LaMnO3 (space group Pnma), +1.6% biaxial strain in the (001) plane by r²SCAN => longest distance from La to its first shell of neighbours 2.786 Å, strain normal to the (001) plane -1.446 %